First-principles data

[DFT (PBEsol)] CsRb2K3TeS2Se3 [P1, #1]: volume = 36.5 Å³/atom
[r2SCAN+SOC] Hf4Si2CN [P-3m1, #164]: volume = 15.1 Å³/atom